RPBE//rev-vdW-DF2 run on surface reaction SiCl4_ad → SiCl3_ad + Cl_ad on Si-terminated WSi2(112) (tetragonal phase) in the presence of 6.4 coadsorbed Br per nm², lateral cell area: 1.24 nm² (remark: the surface itself rearranges; the layer rearranges into a lower form than its reference; the layer has a lower arrangement that the search missed; counts from the reactant's rearranged layer; the top may be too high, as its layer is in a higher form than the reactant's; the reactant is unbound in this method, so this means little) finished: forward activation barrier from the adsorbed reactant = 3.42 eV
BEEF-vdW on rescaled rev-vdW-DF2 geometries run on outdiffusion of nitrogen at the NbSi2(10-12) surface with Si termination, 5 N adatoms per cell (4.9 nm⁻²), the most weakly bound one resurfacing from its preferred site at most 2.15 Å deep to its preferred surface site while the rest remain adsorbed (remark: not checked against measurements) finished: overall activation barrier Ea (not ZPE-corrected) = 0.51 eV
r²SCAN+rVV10 with HSE06 band edges run on rhombohedral Bi3SbTe6 (space group No. 166), Sn_Te center, ordered-alloy host, Wyckoff position 6c, coordinated by 3 Bi atoms (mean bond length 3.07 Å), growth limit most favourable to the defect, Δμ(Sn) = -0.35 eV, Δμ(Te) = -0.22 eV vs. the elemental phases (remark: not checked against measurements) finished: defect formation energy ΔHD,q (q = +4, EF = EV) = 0.89 eV, defect formation energy ΔHD,q (q = +3, EF = EV) = 1.19 eV, defect formation energy ΔHD,q (q = +2, EF = EV) = 1.33 eV, defect formation energy ΔHD,q (q = +1, EF = EV) = 1.76 eV, defect formation energy ΔHD,q (q = 0, EF = EV) = 1.67 eV, defect formation energy ΔHD,q (q = -1, EF = EV) = 2.11 eV
transition-state theory on r²SCAN+rVV10 run on α-cristobalite SiO2(101) surface with 4.9 single silanol groups/nm², reaction O-H* + SiH3Me → O-SiH2Me* + H2 (first ligand exchange), lateral cell size 1.63 nm² (remark: this method missed its lab check on barriers) finished: base-10 logarithm of the forward reaction rate constant (s⁻¹) from the adsorbed complex at 300 °C = -2.3, base-10 logarithm of the forward reaction rate constant (s⁻¹) from the adsorbed complex at 400 °C = -0.3